First-principles data

DFT (r2SCAN) predicts that Cr at the Al position (CrAl) in GaAl$_{3}$P$_{4}$ [P$\bar{4}$3m, cubic] (an ordered alloy) has a minimum Cr–P interatomic distance in charge state -2 of 2.41 angstrom and an off-center distance of the Cr dopant, charge state -2 of 0.01 angstrom.